Simulation summary

When Na2Cu2TiS4 (Cm) is calculated with PBE, the volume is 20.9 A^3/atom.